DFT results

According to r2SCAN on HSE06 geometries, Ir on Al's site in alpha-Al2O3 (R-3c) (charge -3, spin 1/2, about C1 symmetry, nucleus: O with 3 Al at 1.78 to 1.88 Å, 2.55 Å from the atom with the most spin) (remark: this charge is never the stable one) has a ¹⁷O quadrupolar coupling constant CQ of 2.71 MHz and an atomic spin population (Voronoi partitioning) of 0.025 electrons.
At the DD-PBE0 on HSE06 geometries level, a pair made of nitrogen incorporated on the oxygen sublattice and scandium incorporated on the hafnium sublattice in monoclinic hafnium oxide (charge -1, spin 1/2, on the O site with 4 Hf at a mean 2.20 Å, about C1 symmetry, nucleus: O with 4 Hf at 2.12 to 2.29 Å, 2.61 Å from the atom with the most spin) (remark: this charge is never the stable one; the sign means little, as η is near 1) shows a ¹⁷O quadrupolar coupling constant CQ of -0.70 MHz.